We ran RPBE on r2SCAN+rVV10 geometries on one Re atom on free-standing nanoporous graphene with a pore made by removing one carbon hexagon, its 6 rim atoms replaced by O (remark: the same calculation in r2SCAN+rVV10 missed its lab check; a lower state that displaces an atom of the sheet isn't counted) and found that its energy relative to an adatom on the pristine sheet (at its deepest site) is -1.85 eV.